Computed values

LAK gives fcc Al (DFT-r2SCAN optimised crystal structure) a Sharvin conductance per unit area through the (001) plane of 1.44 ×10¹⁵ S/m², a Sharvin conductance per unit area through the (110) plane of 1.34 ×10¹⁵ S/m² and a Sharvin conductance per unit area through the (111) plane of 1.37 ×10¹⁵ S/m².
r2SCAN ΔSCF predicts that Zn on Si's site next to interstitial F in diamond cubic Si (Fd-3m) (charge -1, atom: F with 1 Si at 1.63 Å and 1 Zn at 2.06 Å, part of the defect) (remark: such values missed their lab check, which had only other elements; one k-point can split like atoms by about 0.3 eV) has a F 1s core-level shift with respect to the fluorine interstitial in the +1 charge state of -2.32 eV, a F 1s BE shift due to initial-state effects, relative to the F_i defect at q = +1 of -2.37 eV and a final-state screening term in ΔEB(F 1s) relative to F_i(q = +1) of 0.05 eV.
DD-RSH-CAM predicts that the Cr_Cd defect in cubic CdS (F4̄3m) (remark: this method missed its lab check) has a max. stable charge state q of 1 e and a lower limit of the stable charge states of 0.00 e.
transition-state theory on r2SCAN+rVV10 predicts that the reaction Et2S2 → C2H5S* + C2H5S* (Et2S2 = diethyl disulfide) on bare Ru(0001) surface (supercell area 1.01 nm², p_gas = 10 Pa) (remark: this method missed its lab check on sticking probabilities; an upper limit; no saddle was found) has a log10(r_net / s⁻¹) per site at 150 °C, competing reactions neglected of 4.4, a log10(r_net / s⁻¹) per site at 250 °C, competing reactions neglected of 4.3, a log10(r_net / s⁻¹) per site at 350 °C, competing reactions neglected of 4.3 and a log10(r_net / s⁻¹) per site at 450 °C, competing reactions neglected of 4.2.
r2SCAN ΔSCF on r2SCAN+rVV10 geometries gives an F atom (no bond to the surface; accepting an H bond from O) of reacted NF3 (split into FNO (with O from the slab, with no bond to the surface), F (on Ga and Zn) and F (on Ga)) on a-InGaZnO₄ (6.9 OH/nm²) (adsorbate coverage of 0.86 per nm²) (remark: not checked against measurements; one small patch, and a learned potential made the glass; the surface is metastable, as it has a lower form; other products may be lower; less sure, as electrons probably drifted into a level that the hole pulls down) a F 1s core-level shift (CLS) from the line of F bound to N in gas-phase NF₃ of -5.56 eV and a final-state effect on the F 1s core-electron binding energy shift from F bonded to N in gaseous NF₃ of -2.42 eV.
r2SCAN-D4//ωB97X-D3(BJ) predicts that gaseous Mo(OMe)⁻ (quintet, anion of: methoxomolybdenum) has an electronic energy difference E(septet) − E(quintet) of 0.03 eV.
DD-PBE0 on HSE06 geometries predicts that Si on C's site next to a vacancy of C in 4H-SiC (P63mc) (4H polytype, charge -1, spin 1/2, on the quasi-cubic site of C and the quasi-cubic site of C, about C1 symmetry, nucleus: Si with 4 C at 1.89 to 1.90 Å, 6.07 Å from the atom with the most spin) (remark: the isotropic part lacks core polarization) has a Si-29 contact hyperfine constant of -21.9 MHz and a ²⁹Si anisotropic hyperfine parameter b (with A∥ = a + 2b) of -2.95 MHz.
r2SCAN on HSE06 geometries gives the Oᵢ defect in A-type La₂O₃ (q = +1, S = 1/2, approximately Ci symmetry) (remark: this charge is never the stable one) a total spin population on the La atoms of 0.01 electrons and a total spin population on the O atoms of 0.99 electrons.
r2SCAN + T-matrix and Boltzmann transport gives Ta on Ge's site in zinc-blende GeSi (F-43m) (ordered model, charge -1, 2 unpaired electrons, no free-carrier scattering) (remark: this method missed its lab check on dopants that give free carriers; leaves out scattering by the defect's spin or reorientation; the real, disordered material conducts heat much less well) a κph (T = 300 K, n_def = 1 × 10¹⁷ cm⁻³) of 126 W m⁻¹ K⁻¹, a phonon thermal conductivity at room temperature and a defect density of 1 × 10¹⁸ cm⁻³ of 117 W m⁻¹ K⁻¹, a phonon thermal conductivity at room temperature and a defect density of 1 × 10¹⁹ cm⁻³ of 83.1 W m⁻¹ K⁻¹, a lattice thermal conductivity (LTC) with 1 × 10^20 defects/cm^3 at room temperature of 38.0 W m⁻¹ K⁻¹ and a lattice thermal conductivity (LTC) with 1 × 10^21 defects/cm^3 at room temperature of 12.9 W m⁻¹ K⁻¹.
LDA on r2SCAN+rVV10 geometries predicts that a substrate-free Hf₀.₅Zr₀.₅O₂ film 6 cation layers thick, cut parallel to the (100) plane of the antipolar Pbca crystal (Miller indices referred to a 10.0 × 5.2 × 5.1 Å cell, alternating Hf and Zr planes, 4 H₂O adsorbed per 27 Å² cell on each surface) (remark: the same calculation in r2SCAN+rVV10 missed its lab check) has a specific surface energy (mean of both faces, relative to the crystal and free H2O at 0 K) of -1.79 J/m^2 and a ΔE per adsorbed H₂O with respect to the clean film (negative when adsorption is favored) of -1.590 eV.
DD-r2SCAN gives V_Mg-V_Mg in rock-salt MgO (most favourable atomic arrangement for each defect charge) (remark: the pair may not be bound; the supercell may bias an open shell's anisotropy; not checked against measurements) a lowest principal value of the elastic dipole tensor for q = -3, EF = E_VBM (positive = expansive) of 9.5 eV, an elastic dipole tensor, middle principal component, q = -3, EF at VBM, positive if the defect expands the lattice of 12.5 eV and a maximum principal elastic dipole, charge -3, EF − E_VBM = 0 (positive for expansion) of 13.5 eV.
PBEsol on r2SCAN+rVV10 geometries gives Hf in place of Zr at the 180° domain wall on (100) in polar orthorhombic (Pca21) ZrO2 (with the tetragonal pattern kept and the polar layers in register, charge 0, defect at (0, 0, 0) of the non-polar parent's cell, one defect per 51 Å² of wall, wall moving with oxygen staying in its cation tetrahedron) (remark: not checked against measurements; depends on the cell's width) a total barrier to moving the same area of domain wall with no defect present of 0.198 eV.
HSE06 predicts that V_O-Si_Hf in m-HfO₂ (most favourable atomic arrangement for each defect charge) (remark: the supercell may bias an open shell's anisotropy; not checked against measurements) has a formation enthalpy change ΔHf of the defect (q = -1, EF = E_VBM) at -1.5% hydrostatic volumetric strain of 69 meV, a formation enthalpy change ΔHf of the defect (q = -1, EF = E_VBM) at +1.5% hydrostatic volumetric strain of -55 meV, a formation energy at -2% (001) biaxial strain relative to the unstrained crystal, charge state -1, Fermi level at the valence band maximum of 39 meV, a formation energy at +2% (001) biaxial strain relative to the unstrained crystal, charge state -1, Fermi level at the valence band maximum of -161 meV, a ΔEf (q = -1, EF = E_VBM) at -1% strain under uniaxial stress along [100] of 85 meV and a ΔEf (q = -1, EF = E_VBM) at +1% strain under uniaxial stress along [100] of -89 meV.
scalar-relativistic CCSD(T) predicts that an isolated neutral Sr–W atom pair (lowest-lying state found, measured from the free-atom dissociation limit) (remark: not checked against measurements) has an interaction energy at a separation of 0.6 Å of 1715.5 eV, an interaction energy at a separation of 0.7 Å of 974.4 eV, an interaction energy at a separation of 0.8 Å of 586.3 eV, an interaction energy at a separation of 0.9 Å of 363.0 eV and an interaction energy at a separation of 1 Å of 228.2 eV.
HSE06 on r2SCAN geometries gives an In atom (with a share of the trapped electrons; neighbours O at 2.16, 2.17, 2.26 and 2.28 Å; nearest metal In at 2.93 Å; 3.53 Å from the defect) at interstitial H (charge -1; as a hydroxyl; nearest metals In at 2.6 Å, In at 2.7 Å, In at 3.0 Å, In at 3.2 Å and In at 3.2 Å) in amorphous form of In₂O₃ (remark: such values missed their lab check, which had only other elements; a learned potential made the glass; it may ionize in a larger cell; metals trap two of the electrons, and in HSE06 such forms are almost never as stable as charge +1; includes a lasting rearrangement of the glass) a ¹¹⁵In quadrupolar coupling constant C_Q of 218 MHz and an EFG asymmetry parameter η of 0.56.
PBE0-D3(BJ) predicts that the gas-phase reaction GeCl3(Me-amd) → GeCl2(Me-amd) + Cl (Me-amd: N,N'-dimethylacetamidinato) has a bond-breaking enthalpy at 298 K of 361.0 kJ/mol and an entropy change of the reaction at 298 K and 1 bar of 154 J/(mol K).
DD-r2SCAN gives Fᵢ-Ge_Ga in hexagonal GaN (most favourable atomic arrangement for each defect charge) (remark: not checked against measurements) a lowest principal value of the force dipole tensor at defect charge q = 0 (positive when it dilates the crystal) of 8.2 eV, a P2 (q = 0), elastic dipole tensor eigenvalue with P1 ≤ P2 ≤ P3 (positive for expansion) of 8.2 eV and an elastic dipole tensor, max. principal value (q = 0, > 0 for expansion) of 8.7 eV.
LDA gives Co-doped tetragonal (P42/nmc) HfO₂ with Co on 6.25% of cation sites and compensating vacancies on 3.12% of O sites (no applied stress, one SQS realization with cell contents Hf₃₀Co₂O₆₂) (remark: the same calculation in r2SCAN+rVV10 missed its lab check; the tetragonal cell is distorted, and is tetragonal only on average; the gap is narrow, which makes responses unsure) a mean strain-clamped static permittivity, electronic plus ionic of 49.9, a lowest principal static dielectric constant at constant strain of 20.5, an intermediate principal component of the static permittivity tensor (clamped) of 40.7 and a largest principal static dielectric constant at fixed strain of 88.3.
r2SCAN with semicore states gives a Zn atom (bonded to 4 O at 1.89 to 2.02 Å) in amorphous 3:1:2 indium-gallium-zinc oxide (quenched sample no. 2, free of defects) (remark: such values missed their lab check; a learned potential made the glass) a C_Q(⁶⁷Zn) of 17.7 MHz.
HSE06 on r2SCAN+rVV10 geometries gives 2H-WSe2 (P63/mmc) with Nb on 12.5% of the W sites (2.0×10²¹ cm⁻³) (bulk layered crystal, periodic array of neutral dopants, at the undoped r2SCAN+rVV10 lattice, no spin-orbit coupling) (remark: this method missed its lab check) a calculated Δ(EC − EV) on doping for the host-like band edges of -0.173 eV.
LAK on r2SCAN geometries gives an O atom (bonded to 3 Ga; 2.89 Å from the defect) (the lower in coupling of 2 such) at an O vacancy (charge 0; the missing O was bonded to 4 Ga; nearest metals Ga at 1.4 Å, Ga at 2.0 Å, Ga at 2.1 Å, Ga at 2.2 Å and Ga at 3.4 Å) in amorphous form of Ga₂O₃ (remark: such values missed their lab check; a learned potential made the glass) a C_Q(¹⁷O) of 3.87 MHz.
PBEsol ΔSCF on r2SCAN+rVV10 geometries gives a C atom (in C3H10NOSi; bonded to 3 H and Si) of the adsorbed product of the step O-SiMe2(NMe2)* + H2O → O-SiMe(NMe2)(OH)* + CH4 (earlier: SiMe2(NMe2)2 binds at O-H and loses NMe2 as HNMe2) on α-cristobalite SiO2(101) with 4.9 single silanols per nm² (coverage 0.61 per nm²) (remark: its lab check passed, but had no case like this; the product may have lower forms) a BE(C 1s) relative to E_vac of the surface prior to adsorption (single-line experimental calibration) of 290.17 eV.
r2SCAN+rVV10 predicts that a metal-ferroelectric-metal stack of (111)-oriented Pca2_1 Hf₀.₅Zr₀.₅O₂ and Pt(111) electrodes at zero bias (6 cation planes thick, ordered alloy, fcc Pt strained to fit the film, abrupt single-domain model, polarization counted from cubic fluorite, polarized from bottom to top, with one O vacancy in the outermost layer at the bottom interface, one per 45 Å², neutral cell, planes counted from the interface that the polarization points away from) (remark: not checked against measurements; an electrode reconstructed) has a Fermi-level density of states of cation layer 1 of 0.037 per eV per cation, a Fermi-level density of states of cation layer 2 of 0.0023 per eV per cation, a Fermi-level density of states of cation layer 3 of 0.00013 per eV per cation, a Fermi-level density of states of cation layer 4 of 0.00015 per eV per cation, a Fermi-level density of states of cation layer 5 of 0.0024 per eV per cation and a Fermi-level density of states of cation layer 6 of 0.042 per eV per cation.
r2SCAN+rVV10 on rescaled rev-vdW-DF2 geometries gives W in place of one Ti atom 0.6 Å below the Si/Ti-terminated C54-TiSi2(131) surface (axes a < b < c) (remark: the same calculation in rev-vdW-DF2 missed its lab check on pure metals) a substitution energy E_sub (W on the Ti site, elemental solid reference states) of 0.59 eV and an energy of segregation from the corresponding site 4.6 Å deep to this site (negative if favorable) of -0.02 eV.